We ran r2SCAN meta-GGA on an In atom (bonded to 6 O; 3.02 Å from the defect) at an O vacancy (charge 0; the missing O was bonded to 1 In and 2 Ga; nearest metals Ga at 1.5 Å, In at 2.1 Å, Ga at 2.1 Å, In at 3.0 Å and In at 3.5 Å) in non-crystalline In-Ga oxide of metal composition In:Ga = 2:1 (remark: not checked against measurements; a learned potential made the glass; with the core hole its sign may differ) and found that its initial-state contribution to the In 1s binding energy shift from the average over In atoms in the defect-free film is 0.07 eV and its In 1s binding energy shift without final-state effects, relative to the same atom in the absence of the defect is 0.10 eV. When an In atom (bonded to 5 O and 1 H; to 5 O without the defect; 2.22 Å from the defect) at interstitial H (charge -1; as H on metal; nearest metals In at 1.9 Å, In at 2.0 Å, In at 2.2 Å, In at 3.0 Å and Zn at 3.3 Å) in non-crystalline In-Zn oxide of metal composition In:Zn = 2:1 is calculated with r2SCAN meta-GGA (remark: not checked against measurements; a learned potential made the glass; usually not the lowest form at this charge; includes a lasting rearrangement of the glass; without the cell's charged background, about 0.2 eV higher per unit of positive charge; with the core hole its sign may differ), the initial-state contribution to the In 1s binding energy shift from the average over In atoms in the defect-free film is -0.16 eV and the In 1s binding energy shift without final-state effects, relative to the same atom in the absence of the defect is -0.18 eV.